Task: estimate the rev-vdW-DF2 result for the reaction Rh(CH2CHCHCH2)(Cp)* → Rh(CH2CHCHCH2)* + (Cp)* on Rh(111) (remark: the saddle has no imaginary mode on a rigid slab).
Answer: length of the breaking Rh-C bond in the transition state 2.68 Å, q_Bader(ads) at the TS 0.07 e and zero-point energy contribution to the forward activation barrier 0.00 eV